| Formula | Symmetry | System | Method | Remark | Result |
|---|---|---|---|---|---|
| Sc2HfCu | P4/mmm, #123 | - | GGA-PBEsol | - | density of states within about 0.2 eV of the Fermi level 1.055 states/eV per atom; mean Fermi velocity 2.810 10⁵ m/s; shear modulus (Hill average) 43.90 GPa; Young's modulus (Hill average) 112.7 GPa; elastic constant C11 154.0 GPa; elastic constant C12 42.62 GPa |
| PtAu4Ag | Cmmm, #65 | neutral Pt-on-Ag antisite defect, vs. pure elements, 36 atoms/cell | r²SCAN | doubtful | defect formation energy 0.2 eV |
| KAuTe | P6_3/mmc, #194 | Pb incorporated on the Au sublattice, with 12.5% lead | r²SCAN | - | lattice constant a 4.768 Å; lattice constant c 9.912 Å; mean distance from the doped site to its 3 nearest neighbours 3.035 Å; change in volume per atom 3.598 % |
| BaZn2Bi2 | P-3m1, #164 | (10-11) facet, 3.6 Å thick film | optPBE-vdW | doubtful: the gap is so narrow that the bands may be crossed or inverted | theoretical band gap 0.1 eV |